DFT results

bare W(110) as against amorphous SiO2 with 4.1 × 10¹⁴ OH/cm², initial uptake of (tert-butylimido)tris(dimethylamido)tantalum after the inhibitor aniline (100 Pa; a full layer wherever it stays), precursor partial pressure 10 Pa
functional: transition-state theory on r2SCAN+rVV10 (no better than guessing on published processes)
remark: this method missed its lab check on sticking probabilities; first steps on ideal surfaces, not a film's selectivity; one patch of a glass that a learned potential made; the slab has a lower form; this approach missed its lab check on selectivity; uptake on W(110) is rough
log10 of the uptake rate ratio of W(110) to SiO2 at 150 °C: -1.8
log10 of the uptake rate ratio of W(110) to SiO2 at 250 °C: -3.5
log10 of the uptake rate ratio of W(110) to SiO2 at 350 °C: -4.5